Calculated properties

formula & system & theory & remark & result \\
\hline
clean (0001) surface of cobalt & reaction HfCl4 → HfCl3* + Cl* at a full inhibitor layer of butanethiol (bound by BuSH → C4H9S* + ½ H2; 6.1 per nm²), less one molecule per cell,, 1.47 nm² cell & optB88-vdW//r²SCAN+rVV10 & not checked against measurements; from a constrained structure, not a true saddle; the top may be a constrained point on the way into the layer & energy of the transition state with respect to the separated reactants 0.46 eV; change in transition-state energy due to the inhibitor (inhibited − uninhibited, most favorable site on each) 2.21 eV \\
Mg/Ti co-substituted AlN in the layered hexagonal phase, kept flat, with cation-site fractions of 8.33% and 8.33%, respectively & stress-free, one quasi-random Al40Mg4Ti4N48 cell & PBEsol & the same calculation in HSE06 missed its lab check & calculated band-gap energy (counting any defect levels) 1.28 eV \\